HSE06-D3(BJ)//r2SCAN+rVV10 with a ωB97M-V cluster correction predicts that the reaction O-Zr(NEtMe)3* + H2S → O-Zr(NEtMe)2(SH)* + HNEtMe (co-reactant's ligand exchange; following O-H* + Zr(NEtMe)4 → O-Zr(NEtMe)3* + HNEtMe; the grafted Zr is bonded to one O and one OH of the surface) on α-cristobalite SiO2(101) with 4.9 single silanols per nm² (1.63 nm² cell) (remark: not checked against measurements) has an initial-state adsorption energy ΔE_ads (negative if energetically favourable) of -0.47 eV, an energy of the separated products relative to the separated reactants of -0.25 eV, a ΔE (separated reactants → adsorbed products, before desorption) of -1.16 eV and a desorption energy E_des of the gaseous product of 0.91 eV.